compound; system; functional; remark; dTS(Si–Si) of the breaking bond [Å]; TS imaginary mode frequency with a frozen slab (absolute value) [1/cm]; Bader charge on the adsorbate in the transition state (net) [e]; ΔZPE‡ (forward) [eV]
reaction Si3H8* → SiH3SiH2* + SiH3* on Ni-terminated δ-Ni2Si(100) (axes b < a < c) precovered with 2.9 CH2CHCH2 per nm²; periodic surface cell of 1.05 square nanometres; rev-vdW-DF2; the layer rearranges into a higher form than its reference, and a lower one may exist; 3.51; 512; -0.08; -0.04